DFT results

formula, case, method, remark, quadrupole coupling C_Q of ¹⁷O [MHz]
amorphous In-Ga-Zn oxide (In:Ga:Zn = 5:1:3), "O atom (bonded to 3 In; 2.91 Å from the defect) at an O vacancy holding one H (charge +1; as H on metal; the missing O was bonded to 2 In, 1 Ga and 1 Zn; nearest metals In at 2.0 Å, In at 2.2 Å, Zn at 2.5 Å, Ga at 2.8 Å and Zn at 3.6 Å)", HSE06 on r2SCAN geometries, such values missed their lab check; a learned potential made the glass; the structure isn't a minimum in HSE06, 5.29
"a-InGaZnO4 (low density, 5.24 g/cc)", "O atom (bonded to 3 In at 2.04 to 2.15 Å), defect-free quenched configuration #8", r2SCAN with semicore states, such values missed their lab check; a learned potential made the glass, 5.18